Task: estimate the MACE-MPA-0 (machine-learned potential) result for MnCo₂Fe₃ (space group P-3m1, #164).
Answer: lowest optical-branch frequency at the BZ center (negative for an imaginary mode) 142.2 cm⁻¹

Task: estimate the PBEsol result for InAlAsBi (space group Pmm2, #25) (on the lattice of InAlAsSb).
Answer: bulk modulus B0 60 GPa

Q: What does SevenNet-0+D3(BJ) (machine-learned potential) give for LaScSb2O6 (space group R3m)?
A: The GH is 13.05 GPa, the polycrystalline Young's modulus (Hill) is 36.50 GPa, the isotropic Poisson ratio (VRH) is 0.398, the aggregate compressional wave velocity VP is 3.986 km s⁻¹, the shear sound speed (polycrystalline) is 1.640 km s⁻¹ and the Debye temperature from elastic constants is 211.2 K.

Task: estimate the MACE-MPA-0 (machine-learned potential) result for 15R-SiC (space group R3m, #160).
Answer: lowest optical-branch frequency at the BZ center (negative for an imaginary mode) 157.1 cm⁻¹

Q: What does LDA+SOC give for CuGeAl2S5 (space group P3m1) (remark: doubtful)?
A: The density of states within about 0.2 eV of the Fermi energy is 0.352 states/eV per atom.

Task: estimate the PBE result for Ge3SiO8 (space group C2) (+3% uniaxial strain along [100], other dimensions held).
Answer: strain-induced change in total energy 1.596 meV/atom and tension-positive uniaxial stress 1.338 GPa

Q: What does PBE give for BiAlPAs (space group Pmm2) (remark: doubtful)?
A: The density of states within about 0.2 eV of the Fermi energy is 0.173 states/eV per atom.

Q: What does LAK give for KScTi2O6 (space group Pmm2)?
A: The formation enthalpy is -3.30 eV atom⁻¹.

Task: estimate the PBE+D3(BJ) result for CuCl₂ (space group P4/mmm, #123).
Answer: mean magnitude of the group velocity on the Fermi surface 4.181 10⁵ m/s, C11 143.2 GPa, C12 48.10 GPa, C13 -1.49 GPa, C33 17.10 GPa and C44 -2.86 GPa

Task: estimate the r2SCAN result for pentlandite Co₉S₈ (-2% biaxial strain in the (001) plane).
Answer: density of states within about 0.4 eV of the Fermi energy 0.397 states/eV per atom, strain-induced change in total energy 10.15 meV/atom and direction-averaged in-plane stress σip (positive for tension) -6.076 GPa

Q: What does rev-vdW-DF2 give for Sc2GeTe4 (space group R3m) (+4.5% shear strain between [1-100] and [0001])?
A: The density of states within about 0.2 eV of the Fermi energy is 0.230 states/eV per atom, the strain-induced change in total energy is 3.533 meV/atom and the tangential stress is 0.880 GPa.

Q: What does PBE+U give for NaBe3NiF9 (space group P-6c2)?
A: The formation enthalpy is -3.23 eV atom⁻¹.